Simulation summary

Q: What does r2SCAN give for the neutral H<sub>i</sub> defect in Ti<sub>3</sub>Sb (Pm-3n, cubic) (simulation box of 32 atoms)?
A: The maximum host-atom displacement is 0.044 Å.

Task: estimate the PBEsol result for the neutral Sr<sub>i</sub> defect in SrF<sub>2</sub> (strontium fluoride) (I4/mmm, tetragonal) ((001)-oriented, in-plane biaxial strain of -2.25%, supercell size 24 atoms).
Answer: maximum host-atom displacement 0.311 Å

Task: estimate the rev-vdW-DF2 result for a neutral O interstitial in 2H-WS2 (P63/mmc) (24-atom cell).
Answer: maximum host-atom displacement 0.293 Å

Task: estimate the r2SCAN+D3(BJ) result for the neutral Ta<sub>i</sub> defect in TaWS<sub>3</sub>Se (P3m1, trigonal) (simulation box of 24 atoms).
Answer: maximum host-atom displacement 3.057 Å

Q: What does PBE+D3(BJ) give for the neutral S<sub>i</sub> defect in HfSSe (P3m1, trigonal) (simulation box of 27 atoms)?
A: The maximum host-atom displacement is 1.054 Å.

Task: estimate the r2SCAN result for the neutral P<sub>i</sub> defect in orthorhombic cadmium diphosphide (simulation box of 24 atoms).
Answer: maximum host-atom displacement 0.875 Å

Task: estimate the PBEsol result for the neutral Pb<sub>i</sub> defect in Pb<sub>7</sub>S<sub>2</sub>Te<sub>5</sub> (C2/m, monoclinic) (simulation box of 42 atoms).
Answer: maximum host-atom displacement 1.205 Å

Q: What does PBEsol give for the neutral N<sub>i</sub> defect in beta-germanium nitride (simulation box of 28 atoms)?
A: The maximum host-atom displacement is 0.805 Å.